Calculations on monoclinic CdPb3Se4 [C2/m] with GFN1-xTB (tight binding) yield a mean atomic volume of 26 A^3/atom.
Calculations on cubic TiZrSrBaO6 [F-43m] with DFT (r2SCAN) yield a mean atomic volume of 13 A^3/atom.
With PBE+D3(BJ), we obtain for HfReS2Se2 [P-6m2] a mean atomic volume of 21 A^3/atom.
Calculations on pyrochlore Hf2Lu2O7 [Fd-3m] with DFT (PBE) yield a mean atomic volume of 13 A^3/atom.
With PET-OMAD-S (machine-learned potential), we obtain for tetragonal ScMgKN2 [P-4m2] (external pressure of 3 GPa) a mean atomic volume of 18 A^3/atom.
Calculations on cubic Cu3Pt [Pm-3m] with DFT (PBE) yield a mean atomic volume of 13 A^3/atom.
With DFT (PBEsol), we obtain for cubic TiGeO4 [F-43m] (external pressure of 3 GPa) a mean atomic volume of 22 A^3/atom.
Calculations on SnGe3Te4 [C2/m] (-3.6% uniaxial strain along [100]) with DFT (r2SCAN) yield a mean atomic volume of 28 A^3/atom.